Simulation summary

Formula, Symmetry, System, Theory, Lateral strain in the [001] direction at 8.1% elongation [%], Lateral strain in the [001] direction at 8.8% elongation [%], Lateral strain in the [001] direction at 10% elongation [%]
Cu, "Fm-3m, cubic", "ordered alloy formed by replacing 1 out of every 16 Cu atoms with Al, neutral Cu15Al cell of symmetry Im-3m, in tension along [110], other stresses relaxed", r²SCAN, -8.3, -9.1, -11.1